First-principles data

Task: estimate the PBEsol on HSE06 geometries result for the Si-vacancy pair (Si_Hf–V_O) in ferroelectric orthorhombic hafnium dioxide (charge -1, spin 1/2, on the O site with 3 Hf at a mean 2.10 Å, about C1 symmetry, nucleus: O with 3 Hf at 2.02 to 2.09 Å, 3.05 Å from the atom with the most spin) (remark: the electron may be partly the host's own; the sign means little, as η is near 1).
Answer: ¹⁷O NQCC -0.95 MHz